When Si (Fd-3m) is measured, the electronic permittivity is 12 (diamond).
Q: What does r2SCAN give for silicon (Si) (crystal structure from r2SCAN with D4 dispersion)?
A: The optical dielectric constant is 11.7.

Measurements on AlN (P63mc) find an electronic permittivity of 4.6.
Q: What does PBE give for wurtzite AlN (P63mc)?
A: The optical dielectric constant is 4.55.

Q: What does BLYP give for barium azide (Ba(N3)2) (P21/m, monoclinic)?
A: The optical dielectric constant is 2.88.

Task: estimate the PBE0 result for barium gadolinium niobate double perovskite (I4/m, tetragonal).
Answer: optical dielectric constant 4.24

Task: estimate the HSEsol result for zinc aluminate spinel (Fd-3m, cubic).
Answer: optical dielectric constant 3.14

Task: estimate the r²SCAN0 result for KVO3 (Pbcm).
Answer: optical dielectric constant 2.90

Task: estimate the PBE0 result for inverse spinel copper ferrite (Imma, orthorhombic).
Answer: optical dielectric constant 5.40

Experiment gives Ga2O3 (C2/m) an electronic permittivity of 3.57 (β).
Task: estimate the PBE0 result for β-Ga2O3 (C2/m).
Answer: optical dielectric constant 3.58

In the lab, SrTiO3 (Pm-3m) shows an electronic permittivity of 5.2 (perovskite).
Q: What does HSE06+D3 give for cubic SrTiO3 (Pm-3m)?
A: The optical dielectric constant is 5.05.

Experimentally, CsF (Fm-3m) has an electronic permittivity of 2.2.
Q: What does r2SCAN give for rock-salt cesium fluoride (Fm-3m, cubic) (crystal structure from r2SCAN with D4 dispersion)?
A: The optical dielectric constant is 2.28.

Experimentally, KBr (Fm-3m) has an electronic permittivity of 2.33 (NaCl structure, square of refractive index).
Q: What does PBE0 give for rock-salt potassium bromide?
A: The optical dielectric constant is 2.39.

Task: estimate the PBE+D3 result for trirutile cobalt tantalate (remark: D3 may have made this false).
Answer: optical dielectric constant 6.72

Q: What does r²SCANh give for perovskite barium zirconium sulfide?
A: The optical dielectric constant is 7.58.

Experimentally, PbTe (Fm-3m) has an electronic permittivity of 32.8 (NaCl type, 300 K).
Task: estimate the PBE result for altaite (lead telluride).
Answer: optical dielectric constant 26.5

Experimentally, Cr2O3 (R-3c) has an electronic permittivity of 6.5 (from n squared).
Q: What does B3LYP give for Cr2O3 (R-3c)?
A: The optical dielectric constant is 5.47.

Q: What does revPBE give for barium yttrium tantalate (Ba2YTaO6) (Fm-3m, cubic)?
A: The optical dielectric constant is 4.56.